compound & symmetry & system & functional & remark & result \\
\hline
alpha-oxygen (O) & - & - & PBEsol+D3(BJ) & - & average volume per atom 18.2 Å³/atom \\
ordered In0.5Ga0.5Sb & P-4m2, no. 115 & applied [110]–[001] shear of +1.8% & r2SCAN & without LO-TO splitting & highest Γ-point phonon frequency 211 1/cm \\
scandium indium nitride (Sc2InN3) & Cmcm, no. 63 & - & r2SCAN+SOC & - & theoretical band gap 1.11 eV \\
AlBP2 & P3m1, no. 156 & ε_[1-100] = +1%, uniaxial & PET-OMAD-S (machine-learned potential) & - & average volume per atom 15.8 Å³/atom \\